Computed values

r2SCAN+D3(BJ) predicts that As at the S position (As_S) in MoNbSSe3 (Pmm2, no. 25) (sublattice concentration 1/4) has a density of states N(E) averaged over approximately EF ± 0.4 eV of 0.500 states/eV per atom.

LDA gives In at the Ge position (In_Ge) in chalcopyrite As2GeZn (sublattice concentration 1/10) (remark: doubtful: it includes the strain energy of another functional's geometry) an energy of substitution of 0.06 eV.